Calculated properties

crystal; symmetry; theory; remark; bulk Sharvin conductance per unit area in the [01-1] direction at 300 K [×10¹⁵ S/m²]
Al2Sc; Fd-3m; DFT (r2SCAN); not checked against measurements; 0.544